Q: What does DFT (r2SCAN) give for In3Nb12Si [Pmmm]?
A: The plasma energy is 3.00 eV, the root-mean-square Fermi velocity is 2.13 ×10⁵ m/s, the ρλ is 13.2 ×10⁻¹⁶ Ω m², the smallest intraband plasma frequency is 2.81 eV, the maximum plasma frequency is 3.12 eV and the ρλ product along the best axis is 12.3 ×10⁻¹⁶ Ω m².